Calculated properties

Formula & Symmetry & Case & Method & Remark & Result \\
\hline
trigonal Ni₃P₂Se₈ & P3̄m1, no. 164 & evaluated at temperature T = 600 K & r2SCAN+rVV10 & - & size of cubic forces relative to harmonic forces in per cent for classical thermal motion 28; four-phonon percentage of the total scattering rate of heat-carrying phonons 11; percentage of lattice thermal conductivity from wave-like tunnelling 13 \\
hexagonal ZrNiAl intermetallic & P6̄2m, no. 189 & - & r²SCAN & has imaginary modes & most imaginary phonon frequency -34 cm^-1; highest phonon frequency ω_max 368 cm^-1 \\